DFT results

At the transition-state theory on optB88-vdW//r2SCAN+rVV10 level, the reaction C5H9O2* + H* → tBuCOOH at a full inhibitor layer of pivalic acid (bound by tBuCOOH + OH* → C5H9O2* + H2O; 2.8 per nm²) on amorphous SiO2 with 4.1 OH/nm² (slab cell with a surface area of 1.45 nm²) (remark: r2SCAN+rVV10 missed its lab check on layers' densities and losses; an approximate top, which may be no true saddle; an unconfirmed saddle; one patch of a glass that a learned potential made; the loss may only thin the layer; the saddle covers only part of the step; the slab has a lower form; with estimated vibrations) shows a log10 of the net rate per site in s⁻¹, ignoring competing reactions (150 °C) of -4.5, a log10 of the net rate per site in s⁻¹, ignoring competing reactions (250 °C) of -0.1, a log10 of the net rate per site in s⁻¹, ignoring competing reactions (350 °C) of 2.8 and a log10 of the net rate per site in s⁻¹, ignoring competing reactions (450 °C) of 4.8.